First-principles data

formula; system; method; remark; result
Zr + Bi system (two neutral atoms in free space); lowest state identified, atoms colliding head-on, vs. initial relative kinetic energy; scalar-relativistic MP2; "not checked against measurements; lacks spin-orbit coupling, which matters here; less sure, as one determinant describes the pair poorly"; "distance of closest approach (at 1 eV) 2.151 Å; distance of closest approach (at 3 eV) 2.023 Å; distance of closest approach (at 10 eV) 1.832 Å"
Mg + Sr system (two neutral atoms in free space); lowest state identified, atoms colliding head-on, vs. initial relative kinetic energy; scalar-relativistic PBE0; not checked against measurements; "distance of closest approach (at 1 eV) 2.800 Å; distance of closest approach (at 3 eV) 2.291 Å; distance of closest approach (at 10 eV) 1.718 Å; distance of closest approach (at 30 eV) 1.351 Å; distance of closest approach (at 100 eV) 0.994 Å; distance of closest approach (at 300 eV) 0.717 Å"
an isolated pair of neutral Al and Tc atoms; lowest electronic state found, head-on collision, by centre-of-mass energy; scalar-relativistic PBE0; not checked against measurements; "distance of closest approach (at 1 eV) 1.779 Å; distance of closest approach (at 3 eV) 1.681 Å; distance of closest approach (at 10 eV) 1.492 Å; distance of closest approach (at 30 eV) 1.262 Å; distance of closest approach (at 100 eV) 0.995 Å; distance of closest approach (at 300 eV) 0.746 Å"
Na + Rh system (two neutral atoms in free space); lowest state identified, atoms colliding head-on, vs. initial relative kinetic energy; scalar-relativistic r2SCAN; not checked against measurements; "distance of closest approach (at 1000 eV) 0.4948 Å; distance of closest approach (at 3000 eV) 0.3265 Å"
Mo + La system (two neutral atoms in free space); lowest state identified, atoms colliding head-on, vs. initial relative kinetic energy; scalar-relativistic PBE0; not checked against measurements; "distance of closest approach (at 1000 eV) 0.711 Å; distance of closest approach (at 3000 eV) 0.513 Å"
Be + W system (two neutral atoms in free space); lowest state identified, atoms colliding head-on, vs. initial relative kinetic energy; scalar-relativistic ωB97M-V; "not checked against measurements; lacks spin-orbit coupling, which matters here"; "distance of closest approach (at 1 eV) 1.767 Å; distance of closest approach (at 3 eV) 1.579 Å; distance of closest approach (at 10 eV) 1.298 Å; distance of closest approach (at 30 eV) 1.040 Å; distance of closest approach (at 100 eV) 0.792 Å"
Ge + Se system (two neutral atoms in free space); lowest state identified, atoms colliding head-on, vs. initial relative kinetic energy; scalar-relativistic ωB97M-V; not checked against measurements; "distance of closest approach (at 1 eV) 1.644 Å; distance of closest approach (at 3 eV) 1.593 Å; distance of closest approach (at 10 eV) 1.471 Å; distance of closest approach (at 30 eV) 1.286 Å; distance of closest approach (at 100 eV) 1.030 Å; distance of closest approach (at 300 eV) 0.809 Å"
S + La system (two neutral atoms in free space); lowest state identified, atoms colliding head-on, vs. initial relative kinetic energy; scalar-relativistic ωB97M-V; not checked against measurements; "distance of closest approach (at 1000 eV) 0.581 Å; distance of closest approach (at 3000 eV) 0.3945 Å"
V + Cu system (two neutral atoms in free space); lowest state identified, atoms colliding head-on, vs. initial relative kinetic energy; scalar-relativistic MP2; "not checked against measurements; less sure, as one determinant describes the pair poorly"; distance of closest approach (at 30 eV) 1.175 Å
Mg + Te system (two neutral atoms in free space); lowest state identified, atoms colliding head-on, vs. initial relative kinetic energy; scalar-relativistic Hartree-Fock; not checked against measurements; "distance of closest approach (at 1 eV) 2.106 Å; distance of closest approach (at 3 eV) 1.916 Å; distance of closest approach (at 10 eV) 1.643 Å; distance of closest approach (at 30 eV) 1.336 Å; distance of closest approach (at 100 eV) 1.020 Å; distance of closest approach (at 300 eV) 0.782 Å"
Pd + Te system (two neutral atoms in free space); lowest state identified, atoms colliding head-on, vs. initial relative kinetic energy; scalar-relativistic Hartree-Fock; not checked against measurements; "distance of closest approach (at 1 eV) 2.056 Å; distance of closest approach (at 3 eV) 1.943 Å; distance of closest approach (at 10 eV) 1.729 Å; distance of closest approach (at 30 eV) 1.500 Å; distance of closest approach (at 100 eV) 1.231 Å; distance of closest approach (at 300 eV) 0.980 Å"
P + Lu system (two neutral atoms in free space); lowest state identified, atoms colliding head-on, vs. initial relative kinetic energy; scalar-relativistic ωB97M-V; not checked against measurements; "distance of closest approach (at 1000 eV) 0.566 Å; distance of closest approach (at 3000 eV) 0.3966 Å"
an isolated pair of neutral Al and P atoms; lowest electronic state found, head-on collision, by centre-of-mass energy; scalar-relativistic MP2; not checked against measurements; "distance of closest approach (at 1000 eV) 0.3912 Å; distance of closest approach (at 3000 eV) 0.2381 Å"
Fe + Y system (two neutral atoms in free space); lowest state identified, atoms colliding head-on, vs. initial relative kinetic energy; scalar-relativistic MP2; not checked against measurements; "distance of closest approach (at 100 eV) 0.993 Å; distance of closest approach (at 300 eV) 0.796 Å"
Ne + I system (two neutral atoms in free space); lowest state identified, atoms colliding head-on, vs. initial relative kinetic energy; scalar-relativistic PBE0; not checked against measurements; "distance of closest approach (at 1 eV) 2.215 Å; distance of closest approach (at 3 eV) 1.902 Å; distance of closest approach (at 10 eV) 1.550 Å; distance of closest approach (at 30 eV) 1.253 Å; distance of closest approach (at 100 eV) 0.980 Å; distance of closest approach (at 300 eV) 0.745 Å"
K + Zn system (two neutral atoms in free space); lowest state identified, atoms colliding head-on, vs. initial relative kinetic energy; scalar-relativistic ωB97M-V; not checked against measurements; "distance of closest approach (at 1 eV) 2.499 Å; distance of closest approach (at 3 eV) 2.075 Å; distance of closest approach (at 10 eV) 1.604 Å; distance of closest approach (at 30 eV) 1.273 Å; distance of closest approach (at 100 eV) 0.963 Å; distance of closest approach (at 300 eV) 0.717 Å"
Ca + Cd system (two neutral atoms in free space); lowest state identified, atoms colliding head-on, vs. initial relative kinetic energy; scalar-relativistic LDA; not checked against measurements; "distance of closest approach (at 1 eV) 2.447 Å; distance of closest approach (at 3 eV) 2.111 Å; distance of closest approach (at 10 eV) 1.716 Å; distance of closest approach (at 30 eV) 1.393 Å; distance of closest approach (at 100 eV) 1.077 Å; distance of closest approach (at 300 eV) 0.823 Å"
pair of neutral Sr atoms in vacuum; lowest state identified, atoms colliding head-on, vs. initial relative kinetic energy; scalar-relativistic MP2; not checked against measurements; distance of closest approach (at 1000 eV) 0.637 Å
Hf + Au system (two neutral atoms in free space); lowest state identified, atoms colliding head-on, vs. initial relative kinetic energy; scalar-relativistic r2SCAN; "not checked against measurements; lacks spin-orbit coupling, which matters here"; "distance of closest approach (at 1 eV) 1.928 Å; distance of closest approach (at 3 eV) 1.853 Å; distance of closest approach (at 10 eV) 1.694 Å; distance of closest approach (at 30 eV) 1.486 Å; distance of closest approach (at 100 eV) 1.229 Å"
O + S system (two neutral atoms in free space); lowest state identified, atoms colliding head-on, vs. initial relative kinetic energy; scalar-relativistic MP2; not checked against measurements; "distance of closest approach (at 1 eV) 1.141 Å; distance of closest approach (at 3 eV) 1.110 Å; distance of closest approach (at 10 eV) 1.032 Å; distance of closest approach (at 30 eV) 0.911 Å; distance of closest approach (at 100 eV) 0.735 Å; distance of closest approach (at 300 eV) 0.528 Å"
Zr + Pd system (two neutral atoms in free space); lowest state identified, atoms colliding head-on, vs. initial relative kinetic energy; scalar-relativistic MP2; not checked against measurements; "distance of closest approach (at 1 eV) 1.733 Å; distance of closest approach (at 3 eV) 1.673 Å; distance of closest approach (at 10 eV) 1.543 Å; distance of closest approach (at 30 eV) 1.366 Å; distance of closest approach (at 100 eV) 1.128 Å; distance of closest approach (at 300 eV) 0.910 Å"
Sc + Nb system (two neutral atoms in free space); lowest state identified, atoms colliding head-on, vs. initial relative kinetic energy; scalar-relativistic Hartree-Fock; not checked against measurements; "distance of closest approach (at 3 eV) 1.973 Å; distance of closest approach (at 10 eV) 1.606 Å; distance of closest approach (at 30 eV) 1.337 Å; distance of closest approach (at 100 eV) 1.051 Å; distance of closest approach (at 300 eV) 0.811 Å; distance of closest approach (at 1000 eV) 0.574 Å"
Ag + Sb system (two neutral atoms in free space); lowest state identified, atoms colliding head-on, vs. initial relative kinetic energy; scalar-relativistic PBE0; not checked against measurements; "distance of closest approach (at 1000 eV) 0.719 Å; distance of closest approach (at 3000 eV) 0.520 Å"
Ne + Ag system (two neutral atoms in free space); lowest state identified, atoms colliding head-on, vs. initial relative kinetic energy; scalar-relativistic CCSD(T); not checked against measurements; "distance of closest approach (at 1 eV) 2.038 Å; distance of closest approach (at 3 eV) 1.750 Å; distance of closest approach (at 10 eV) 1.464 Å; distance of closest approach (at 30 eV) 1.219 Å; distance of closest approach (at 100 eV) 0.946 Å; distance of closest approach (at 300 eV) 0.706 Å"